DFT (r2SCAN) run on TaIrZn2 in I-4m2, no. 119, neutral vacancy on the Zn sublattice (site 2 of 2), 32-atom supercell finished: average outward breathing displacement of the defect's nearest neighbours = -0.051 Å, largest host-atom relaxation distance = 0.166 Å
hybrid DFT (HSE06) run on V2W3N5 in P-6m2, no. 187, substitutional Nb impurity at the vanadium site, 1 of 8 replaced (remark: doubtful: it includes the strain energy of another functional's geometry) finished: substitutional energy = 0.07 eV
hybrid DFT (HSE06) run on InGa4As3Sb2 in R3m, (11-20) surface, 4.2 Å film finished: IP = 5.45 eV
hybrid DFT (HSE06) run on Ba4AuPSeS in Pm, no. 6 finished: ΔHf = -1.58 eV atom⁻¹